DFT results

We ran r²SCAN on orthorhombic CaNbO3 and found that its interband part of Im ε(ω) at a photon energy of 0.5 eV is 5.6, its interband part of Im ε(ω) at a photon energy of 0.75 eV is 2.2, its interband part of Im ε(ω) at a photon energy of 1 eV is 1.5, its interband part of Im ε(ω) at a photon energy of 1.25 eV is 1.2, its interband part of Im ε(ω) at a photon energy of 1.5 eV is 1.0 and its interband part of Im ε(ω) at a photon energy of 2 eV is 0.38.